## Ta$_{2}$WGe$_{6}$(001) in C222, no. 21, 13.4 Å slab
HSE06 hybrid DFT results
vacuum work function: 4.33 eV

## Co$_{3}$CuAl$_{4}$(110) in P4/mmm, no. 123, 10.0 Å slab
r2SCAN meta-GGA results
vacuum work function: 4.89 eV

## CoSn$_{2}$, thin film exposing the (100) face, film thickness ~13 Å
DFT-LDA results
vacuum work function: 4.49 eV

## Ta$_{4}$SnC$_{2}$P(11$\bar{2}$0) in P$\bar{6}$m2, no. 187, 4.9 Å slab
r2SCAN+SOC results
vacuum work function: 3.91 eV